First-principles data

With r2SCAN+rVV10, we obtain for infinite-layer SrFeO2 a density ρ of 5.37 g/cm3 and a cohesive energy E_c of 5.43 eV per atom.